formula, space group, system, theory, remark, result, measured
weberite-type CrNiNa2F7, -, -, r2SCAN+U, -, calculated band gap 4.01 eV, -
tetragonal Ti2ZrGe, P4_2/n, (101) slab, r2SCAN+rVV10, -, work function 3.80 eV, -
monoclinic TaCu3TeSe2S, Cm, -, DD-RSH-CAM with spin-orbit coupling, -, calculated band gap 2.31 eV, -
monoclinic Pt5Tl2S6, P2_1/c, -, r2SCAN, -, net moment 0.00 μB/atom, -
cubic CdMg3S4, P-43m, -, DD-RSH-CAM, -, calculated band gap by DD-RSH-CAM 4.72 eV, -
tetragonal Na16Rb8Sb7PSe32, I-42m, -, HSEsol, -, calculated band gap with spin-orbit coupling 2.45 eV; density 3.72 g/cm³; energy above competing phases 2 meV/atom, -
tetragonal ZrF4 (zirconium tetrafluoride), I4/mmm, -, r2SCAN+rVV10, -, exfoliation energy 40.6 meV/Å²; exfoliation energy without the dispersion term 26.78 meV/Å², -
Ga2SiTe, I-42d, -, r2SCAN+rVV10, -, energy of formation -0.18 eV/atom, -
alpha-Bi2Rh, -, -, r2SCAN+rVV10, -, energy of formation -0.23 eV/atom, -
orthorhombic Al2NiY, Cmcm, "(010) slab, spin-unpolarized", r2SCAN, -, surface energy 1.44 J/m2, -
AcAg, Pm-3m, (210) surface, r2SCAN, -, surface energy 0.88 J/m2, -
Ca2IrSi, R3m, (0001) surface, RPBE, "on (0001), with the saddle 0.28 eV below the gas", barrier to splitting gaseous H2O in RPBE 0.00 eV, -
triclinic W3TeO12, P1, -, r2SCAN+rVV10, -, net moment 0.00 μB/atom, -
D8m pentatungsten trisilicide, -, -, PBEsol, -, energy of formation -0.23 eV/atom, formation enthalpy = -134.4 kJ/mol (tetragonal)
orthorhombic MnB4 (manganese tetraboride), Pnnm, "(101) slab, spin-unpolarized", r2SCAN, -, work function 4.81 eV, -
triclinic Ag9Ge2O11N, P1, -, "an optimally tuned hybrid (PBE-based, with a spin-orbit correction)", -, "calculated excess of the least direct gap over the band gap, by the optimally tuned hybrid 0.12 eV", -